At the r²SCAN level, a Ge atom occupying an Al lattice site adjacent to a Si atom occupying an Al lattice site (GeAl–SiAl) in α-Al<sub>2</sub>O<sub>3</sub> [#167] (global-minimum configuration found for each charge state) (remark: the pair may not be bound; not checked against measurements) shows a ΔV<sub>rel</sub> (q = +2, E<sub>F</sub> = E<sub>V</sub>) of 0.2 Å³, a relaxation volume for q = +2, E<sub>F</sub> at the CBM of 16.1 Å³, a formation energy shift per percent of tensile biaxial (001) strain, q = +2, at E<sub>F</sub> = E<sub>V</sub> of 164 meV/%, a strain derivative of the defect formation energy for uniaxial stress along [100] (tensile strain positive), charge state +2, E<sub>F</sub> at the VBM, minimum over defect orientations of 58 meV/% and an upper limit over orientations of the formation energy vs. tensile strain slope, uniaxial stress along [100], charge +2, Fermi energy at the valence band edge of 58 meV/%. At the DD-r2SCAN level, Al on Hf's site next to Sr on Hf's site in monoclinic HfO2 [P21/c] (in its lowest form at each charge) (remark: not checked against measurements) shows a ΔV<sub>rel</sub> (q = -3, E<sub>F</sub> = E<sub>V</sub>) of 13.2 Å³, a relaxation volume for q = -3, E<sub>F</sub> at the CBM of 9.5 Å³, a formation energy shift per percent of tensile biaxial (001) strain, q = -3, at E<sub>F</sub> = E<sub>V</sub> of -183 meV/% and a dE^f/dε under [100] uniaxial tension, charge state -3, E<sub>F</sub> = E<sub>V</sub> of -207 meV/%.